Computed values

Ca$_2$Sb$_2$O$_7$ in Imma, substitutional Pm on the Ca site ($\mathrm{Pm_{Ca}}$), site 4c at 0.25 0.25 0.25, in the growth that favours it most by r²SCAN with HSE06 band edges => ΔH$_f$ (E$_F$ = E$_{VBM}$ + E$_g$/2) -1.17 eV
Na$_2$UO$_4$ in Pbam, (100) surface, terminated by O over O and Na, from the bulk band edges by hybrid DFT (HSE06) => VBM depth below vacuum 7.08 eV
ZnSnP$_{14}$ in Pnma, interstitial H ($\mathrm{H_{i}}$) by r²SCAN with HSE06 band edges => zero-phonon line (ZPL) for hole capture at q = -1 1.01 eV, Franck–Condon shift for hole capture at charge -1 0.58 eV
CuHg$_2$InS$_4$ in Pmn2$_1$, neutral S monovacancy ($\mathrm{V_{S}}$), site 2a at 0 0.16 0.65, S-rich by DFT (r2SCAN) => formation energy of the unrelaxed defect 2.96 eV, variation of the total magnetic moment 0.0 μB
NiTe$_2$ in Pa$\bar{3}$, (100) surface, terminated by Te over Ni by DFT (r2SCAN) => mean tensile surface stress (τ$_{11}$ + τ$_{22}$)/2 1.5 N/m
hexagonal La$_2$O$_3$, N-Y pair ($\mathrm{N_{O}}$–$\mathrm{Y_{La}}$) by hybrid DFT (HSE06) (remark: the host may rearrange around N_O–Y_La(+5); N_O–Y_La(+5) may not be converged; shallow levels aren't counted) => maximum stable charge 5 e
MgHgSn$_2$As$_4$ in I$\bar{4}$, Mg monovacancy ($\mathrm{V_{Mg}}$), in the growth that favours it most by r²SCAN+rVV10 with HSE06 band edges (remark: further charges may be stable) => ΔH$_f$ (E$_F$ = E$_{VBM}$ + E$_g$/2) 1.74 eV
SnGe$_3$ in P$\bar{4}$m2, dilute substitutional B on the Ge site ($\mathrm{B_{Ge}}$) by DFT (r2SCAN) => ΔH$_{soln}$ (at solute saturation) 1.12 eV, volume difference relative to the pure host -25.1 Å³ per solute atom
ZnGaON in Pca21, (100) surface, ending in ZnGaON over ZnGaON by DFT (r2SCAN) => vertical relaxation of surface oxygen (negative towards the centre of the slab) -0.09 Å, vertical relaxation of surface zinc (negative towards the centre of the slab) -0.30 Å, vertical relaxation of surface gallium (negative towards the centre of the slab) -0.30 Å, vertical relaxation of surface nitrogen (negative towards the centre of the slab) 0.03 Å
alpha-quartz SiO$_2$, B-Hf pair ($\mathrm{B_{Si}}$–$\mathrm{Hf_{Si}}$) by hybrid DFT (HSE06) => binding energy of the complex (energy cost of separating the pair) for $\mathrm{B_{Si}}^{0}$ + $\mathrm{Hf_{Si}}^{0}$ -> ($\mathrm{B_{Si}}$–$\mathrm{Hf_{Si}}$)$^{0}$ 0.44 eV, binding energy of the complex (energy cost of separating the pair) for $\mathrm{B_{Si}}^{-1}$ + $\mathrm{Hf_{Si}}^{0}$ -> ($\mathrm{B_{Si}}$–$\mathrm{Hf_{Si}}$)$^{-1}$ 0.27 eV
SrSnBr4 in C2/m by hybrid DFT (HSE06) => calculated energy band gap of an isolated layer 3.45 eV
Ir$_2$CuAl$_4$ in R$\bar{3}$m, neutral Al monovacancy ($\mathrm{V_{Al}}$), site 6c at 0 0 0.39, Al-rich by DFT (r2SCAN) => formation enthalpy 2.01 eV